Computed values

According to r2SCAN+rVV10, cubic Ba3SnO(110) grown on cubic La(110), fit 4 has a work of separation of 0.846 J/m², a shortest distance across of 3.50 Å and a contact potential of -0.932 eV.